Computed values

## α-cristobalite SiO2(101) surface with 4.9 single silanol groups/nm², reaction Zr-O-H* + SiH3(NiPr2) → Zr-O-SiH3* + HNiPr2 (next cycle's ligand exchange; following O-H* + ZrCl4 → O-ZrCl3* + HCl and then O-ZrCl3* + H2O → O-ZrCl2(OH)* + HCl and then O-ZrCl2(OH)* + H2O → O-ZrCl(OH)2* + HCl and then O-ZrCl(OH)2* + H2O → O-Zr(OH)3* + HCl; the grafted Zr is bonded to one O and one OH of the surface), simulation box cross-sectional area: 1.63 nm2
HSE06-D3(BJ)//r2SCAN+rVV10 with a ωB97M-V cluster correction results
remark: not checked against measurements
pre-reaction adsorption energy (negative = energetically favorable): -0.95 eV
reaction energy from separated reactants to separated products: -0.82 eV